First-principles data

NaCuSe (Cmme) | HSE06+BSE | reflectance at 589 nm 19.23 % | refractive index at 589 nm 2.562